DFT results

Formula	Space group	System	Functional	Remark	ΔE_sub [eV]
Ti2CrIr	P4/mmm, tetragonal	Pt incorporated on the Ir sublattice (PtIr), 1 of 8 replaced	r2SCAN meta-GGA	doubtful: the cells may be in different spin or electronic states, so their differences needn't come from the stated change	-1.01
Mg2Ge (dimagnesium germanide)	P31m, trigonal	Zn incorporated on the Mg sublattice (ZnMg) (4-fold site), 1 of 18 replaced	r2SCAN meta-GGA	-	0.39
MgNb4O10	P1, triclinic	Zr incorporated on the Nb sublattice (ZrNb) (site 4 of 4), 1 of 8 replaced	AM05	-	-2.16
KNaCdSnS4	I-4, tetragonal	Ga incorporated on the Cd sublattice (GaCd), 1 of 4 replaced	HSE06 hybrid DFT	-	1.43
ZrTi2N3	P-3m1, trigonal	P incorporated on the N sublattice (PN) (site 4 of 4), 1 of 24 replaced	r²SCAN+D3(BJ)	doubtful: it includes the strain energy of another functional's geometry	4.43
double perovskite Ba2ScSbO6	-	Ge incorporated on the Sb sublattice (GeSb), 1 of 4 replaced	MACE-MPA-0 (machine-learned potential)	-	1.01
UOS	P4/nmm	Br substituting for S, 1 in 8	SCAN+rVV10	doubtful: it includes the strain energy of another functional's geometry	0.76
MgCu2SbS4	I-42m, tetragonal	Au incorporated on the Cu sublattice (AuCu), 1 of 8 replaced	DFT (PBEsol)	-	0.69
Ba5Sb4	P2_1/c, monoclinic	S incorporated on the Sb sublattice (SSb) (7-fold site), 1 of 16 replaced	r2SCAN meta-GGA	-	-1.68
W3MoS5Te3	P3m1, trigonal	Nb incorporated on the W sublattice (NbW) (site 1 of 3), 1 of 9 replaced	rVV10	-	-1.07
CuAlS2	P-4m2	Te substituting for S, 1 in 32	SevenNet-0 (machine-learned potential)	-	1.45
beta-NiMn	-	Rh incorporated on the Ni sublattice (RhNi), 1 of 16 replaced	DFT (PBEsol)	-	-0.09
fct CoPt	-	Sb incorporated on the Co sublattice (SbCo), 1 of 16 replaced	MACE-MPA-0 (machine-learned potential)	-	0.35
Ag6Zn6Sn	C2/m, monoclinic	Cd incorporated on the Ag sublattice (CdAg) (site 3 of 3), 1 of 12 replaced	r2SCAN meta-GGA	doubtful: the cells may differ in a second way, such as a distortion that only some of them made, so their differences needn't come from the stated change	-0.06
MnAl (manganese aluminum)	Pm-3m, cubic	Bi incorporated on the Mn sublattice (BiMn), 1 of 16 replaced	PET-OMat-S (machine-learned potential)	-	4.27
C15 PuIr2	-	Ca incorporated on the Pu sublattice (CaPu), 1 of 8 replaced	PET-OMat-S (machine-learned potential)	-	1.34